Computed values

1. LaRh2GaSb (P4/nmm): r2SCAN meta-GGA La 5d PDOS at E_F (states/eV/La atom) 1.03, La 4f PDOS at E_F (states/eV/La atom) 0.11, Rh 4d PDOS at E_F (states/eV/Rh atom) 0.80, Ga 4s PDOS at E_F (states/eV/Ga atom) 0.039, Ga 4p PDOS at E_F (states/eV/Ga atom) 0.84, Sb 5s PDOS at E_F (states/eV/Sb atom) 0.027
2. Sc4Co4Ge7 (I4/mmm): r2SCAN meta-GGA Sc 3d PDOS at E_F (states/eV/Sc atom) 0.53, Co 3d PDOS at E_F (states/eV/Co atom) 0.89, Ge 4s PDOS at E_F (states/eV/Ge atom) 0.019, Ge 4p PDOS at E_F (states/eV/Ge atom) 0.21
3. Sc4CoRu2Ga (R-3m): r2SCAN meta-GGA Sc 3d PDOS at E_F (states/eV/Sc atom) 0.43, Co 3d PDOS at E_F (states/eV/Co atom) 0.34, Ru 4d PDOS at E_F (states/eV/Ru atom) 0.36, Ga 4s PDOS at E_F (states/eV/Ga atom) 0.060, Ga 4p PDOS at E_F (states/eV/Ga atom) 0.52
4. Mg6Pt2Sn (Immm): r2SCAN meta-GGA Pt 5d PDOS at E_F (states/eV/Pt atom) 0.16, Sn 5s PDOS at E_F (states/eV/Sn atom) 0.058, Sn 5p PDOS at E_F (states/eV/Sn atom) 0.54
5. Ti3Ni2Cu (Cmmm): r2SCAN meta-GGA Ti 3d PDOS at E_F (states/eV/Ti atom) 1.27, Ni 3d PDOS at E_F (states/eV/Ni atom) 0.65, Cu 3d PDOS at E_F (states/eV/Cu atom) 0.21
6. AuTe2Se (C2/m): r²SCAN+rVV10 Au 5d PDOS at E_F (states/eV/Au atom) 0.13, Te 5s PDOS at E_F (states/eV/Te atom) 0.024, Te 5p PDOS at E_F (states/eV/Te atom) 0.54, Se 4p PDOS at E_F (states/eV/Se atom) 0.59
7. CaLaZn4 (Immm): r2SCAN meta-GGA Ca 3d PDOS at E_F (states/eV/Ca atom) 0.67, La 5d PDOS at E_F (states/eV/La atom) 1.46, La 4f PDOS at E_F (states/eV/La atom) 0.15, Zn 3d PDOS at E_F (states/eV/Zn atom) 0.008
8. La8P3Se5 (R-3m): r²SCAN+rVV10 La 5d PDOS at E_F (states/eV/La atom) 0.53, La 4f PDOS at E_F (states/eV/La atom) 0.094, P 3p PDOS at E_F (states/eV/P atom) 0.048, Se 4p PDOS at E_F (states/eV/Se atom) 0.052